DFT results

* monoclinic AgBSe$_{2}$ (space group C2/c, #15): r2SCAN+SOC undoped carriers of each sign (900 K) 3.4e+16 per cm³